Formula & Symmetry & Case & Functional & Result & expt. \\
\hline
wolframite-type iron(II) tungstate & - & uniaxial strain ∥ [001]: -2% & PBEsol & magnetic moment 0.67 μ_B/atom & - \\
Zn & R-3m & - & PBE & crystal density 6.964 g cm⁻³; avg. NN distance r$_{NN}$ 2.657 Å; cell parameter a 4.274 Å; cell length c 2.957 Å; average nearest-neighbor distance at the 6-coordinate Zn site 2.657 Å & Zn (hexagonal close-packed, P63/mmc): density 7.14 g/cm³ \\